Ni1 Pb2 Sn1 Sr1 in I4mm / OFR2 (remark: doubtful: it includes the strain energy of another functional's geometry) / ΔE_mix vs. I4mm SrNiPb₃ and I4mm SrNiSn₃: 5.503 meV atom⁻¹